DFT results

| crystal | case | theory | remark | core-level Al 2p3/2 binding energy (from the vacuum level of the adsorbate-free surface, calibrated to one measured line) [eV] |
|---|---|---|---|---|
| fluorinated α-Al2O3(0001), with 15.3 bridging F per nm² | surface Al atom (bonded to 2 F and 3 O, and to O of the adsorbate; 0.8 Å below the adsorbate-free surface's top heavy atom; one of 2 alike) beside reacted atomic O (turned into FO (with F from the slab, on Al)), coverage 0.73 per nm² | HSE06 ΔSCF on r²SCAN+rVV10 geometries | its lab check passed, but had no case like this; its calibration, in a metal, may not carry over; other products may be lower | 81.55 |